Calculated properties

compound; space group; system; functional; remark; result
monoclinic zirconium dioxide; -; substitutional fluorine on the oxygen site next to substitutional silicon on the zirconium site (FO–SiZr), charge -1, at a 4-fold site of O, C1 symmetry, atom: the defect's Si, with 3 O as neighbours; r²SCAN; -; "on-site IFC along the stiffest principal axis (rest of the lattice fixed) 20.7 eV/Å²; self-force constant along the middle principal axis with the rest of the lattice frozen 18.4 eV/Å²; smallest eigenvalue of the on-site force-constant matrix with all other atoms held fixed 14.7 eV/Å²"
amorphous In₂O₃ (a-In₂O₃); -; "O atom (neighbours In at 2.04 Å (which has 5 O), In at 2.12 Å (6 O), In at 2.13 Å (5 O); 2.6 Å from the defect) at an O vacancy (charge +2; the missing O was bonded to 4 In; nearest metals In at 2.3 Å, In at 2.5 Å, In at 2.5 Å, In at 2.6 Å and In at 3.1 Å)"; r2SCAN with half a core hole; "such values missed their lab check; a learned potential made the glass"; "O K-edge XAS onset shift vs. the same atom in the defect-free structure -0.41 eV; O K-edge NEXAFS centroid shift referenced to the same atom without the defect -0.34 eV"
SiH₃F(a) → SiH₂F(a) + H(a) on the Mo(321) facet; -; -; r2SCAN+rVV10//rev-vdW-DF2; not checked against measurements; reaction energy relative to isolated adsorbed species, without coadsorbate interactions -1.13 eV
gaseous TaMe; -; name: methyltantalum; B2GP-PLYP-D3(BJ)//ωB97X-D3(BJ); -; electronic energy of the quintet relative to the triplet 0.44 eV
Mo(CO)₆ adsorbate on a clean CoSi₂(111) substrate ending in a Si/Co/Si trilayer; -; non-dissociative adsorption, θ = 0.91 nm⁻²; r2SCAN+rVV10; at best metastable, as a reacted form is lower in r2SCAN+rVV10; "q_ads (Bader, net) -0.74 e; adsorption-induced work function change -0.58 eV"
AlH₃(N(CH₃)₃)* decomposition to AlH₃* and N(CH₃)₃* over Co(0001); -; -; optB88-vdW//rev-vdW-DF2; "the same calculation in rev-vdW-DF2 missed its lab check; it probably has a faster way to split; no saddle, and the path may rise further"; "barrier along the proposed path, relative to the adsorbed reactant 1.58 eV; E_a,app along the proposed path (gas-phase reactant as reference) -1.16 eV"
clean NiSi(010) surface (indexed in Pnma with b as the shortest axis); -; Cl atom (bonded to Si of the surface) of reacted SiH3Cl (split into SiH3 (on Ni and Si) and Cl (on Si)), 0.89 nm⁻² coverage; r2SCAN ΔSCF on r2SCAN+rVV10 geometries; "not checked against measurements; the thin slab distorts; the surface is metastable, as it has a lower form; other products may be lower"; "ΔE_B(Cl 2p3/2) relative to Si-bonded Cl in SiH₃Cl gas with the surface's pre-adsorption work function added -2.78 eV; ΔBE_initial(Cl 2p3/2) vs. Cl bonded to Si in SiH₃Cl(g), with Φ of the adsorbate-free surface added 0.19 eV; final-state term of ΔBE(Cl 2p3/2) vs. Cl bonded to Si in gas-phase SiH₃Cl, after adding the work function Φ of the adsorbate-free surface -2.97 eV"
the gas-phase reaction SnCl3(NiPr2) → SnHCl3 + iPrN=CMe2; -; -; r2SCAN-D4//PBE0-D3(BJ); not checked against measurements; Δ‡H at 298 K (one step) 184.8 kJ/mol
diamond cubic Si; Fd-3m; C on Si's site next to interstitial Co, charge 0, spin 1/2, about C2v symmetry; HSE; -; "net unpaired spin on all carbon atoms combined -0.03 electrons; net unpaired spin on all cobalt atoms combined 1.14 electrons; net unpaired spin on all silicon atoms combined -0.11 electrons"
bare GaN(10-10); -; etch step PF3(g) → F (on 1 Ga) + PF2 (on 1 Ga and 1 N) (PF3 breaking its P-F bond), 0.99 nm² cell; r2SCAN+rVV10; -; ZPE correction to the reaction energy (separated reactants → product) 0.04 eV
a-HfO₂ surface, F surface density 6.7 nm⁻²; -; ligand transfer F* + HCl → Cl* + HF, which hands Cl to a top Hf atom (originally bonded to 5 F and 1 O), A = 1.19 nm² per surface cell; transition-state theory on r2SCAN+rVV10; "this method missed its lab check on barriers; a lower path may exist; a more strongly bound state lies off this path; one patch of a glass that a learned potential made; the barrier may be largely the molecule's release from another site; the products lie above the transition state; the surface is metastable, as it has a lower form"; "log10 of the rate coefficient in s⁻¹ for crossing the activation barrier from the adsorbed state, 150 °C 5.4; log10 of the rate coefficient in s⁻¹ for crossing the activation barrier from the adsorbed state, 250 °C 6.9; log10 of the rate coefficient in s⁻¹ for crossing the activation barrier from the adsorbed state, 350 °C 7.9"
a Si dangling bond (backed by two Si and one O) near the interface of HfO2/SiO2 on Si(001); -; 0.5 Å into the Si from interface 4, the lower (001) face of Si against SiO2, total charge 0, reaction: Si-H + H2O → Si-OH + H2; HISS; "one path at one site in one model; the molecule starts bonded to another atom; not checked against measurements"; initial state (IS) energy with the noninteracting neutral passivated defect and H₂O gas molecule as the reference -1.30 eV
gas-phase addition pathway from MoOF₄ + SiH₄ to Mo(SiH₃)(OH)F₄; -; -; ωB97X-D3(BJ); a species has a lower, rearranged form; "ΔS_r(T = 298 K, P = 1 bar) -122.1 J/(mol K); ΔZPVE from reactants to products 12.9 kJ/mol"
amorphous In-Zn oxide (In:Zn = 1:1); -; O atom (bonded to 3 In and 1 Zn at 2.11 to 2.30 Å), defect-free, quenched sample 2; LAK on r2SCAN geometries; "such values missed their lab check; a learned potential made the glass"; C_Q(¹⁷O) 2.43 MHz
an intermediate of the gas-phase silylation Ir(EtCp)(cod) + SiH4 → Ir(SiH3)(cod) + EtCpH; -; "singlet, whose only reacting bonds are the old Ir-C and the new Ir-Si; EtCpH: 1-ethylcyclopentadiene, cod: 1,5-cyclooctadiene"; ωB97X-D3(BJ); -; "H-C internuclear distance for the bond formed in going from reactants to products 2.59 Å; MBO of the H–C bond that forms in the reaction 0.00"
undercoordinated Si atom with three O neighbours near the interface in model 4 of SiO₂ on Si(001); -; 3.3 Å into the amorphous SiO2 from interface 1, total charge 0, reaction: Si• + H2 → Si-H + H; LC-ωPBE + transition-state theory with a kT/h prefactor; "one path at one site in one model; the products have a lower arrangement; the same calculation in HSE06 missed its lab check"; "log10 k_r (s⁻¹, ZPE-corrected, T = 125 °C) 9.2; log10 k_r (s⁻¹, ZPE-corrected, T = 400 °C) 10.9"